| Crystal | Space group | Theory | Result |
|---|---|---|---|
| Na₂MnInSe₄ | P2/m, No. 10 | r²SCAN | net magnetization 0.26 T; DOS spin polarization at EF 100 % |
| Ti₂CuZn | Fm3̄m, No. 225 | r²SCAN | net magnetization 0.33 T; DOS spin polarization at EF 15 % |
| ordered EuGe₀.₇₅Si₀.₂₅ | Pmm2, No. 25 | r²SCAN | net magnetization 1.61 T; DOS spin polarization at EF 80 % |
| CoPd9Au2 | P4/mmm | r²SCAN | net magnetization 0.29 T; DOS spin polarization at EF -40 % |
| Ti₃Ir₂Au | P4/mmm, No. 123 | r²SCAN | net magnetization 0.20 T; DOS spin polarization at EF 4 % |
| Sc₂Sn | Cmcm, No. 63 | r²SCAN | net magnetization 0.040 T; DOS spin polarization at EF 40 % |
| NiPd₂Pt₂ | I4/mmm, No. 139 | r²SCAN | net magnetization 0.37 T; DOS spin polarization at EF -45 % |
| LaCeZn₂As₂O₂ | P4mm, No. 99 | r²SCAN | net magnetization 0.077 T; DOS spin polarization at EF 89 % |
| BaRhNpS3 | P21/m | r²SCAN | net magnetization 0.26 T; DOS spin polarization at EF 50 % |
| TiNbF₆ | I4/mmm, No. 139 | r2SCAN+U | net magnetization 0.26 T |
| Sc2Ru3Zn | R-3m | r²SCAN | net magnetization 0.19 T; DOS spin polarization at EF 13 % |
| Sr₄PdIn | C2/c, No. 15 | r²SCAN | net magnetization 0.023 T; DOS spin polarization at EF 11 % |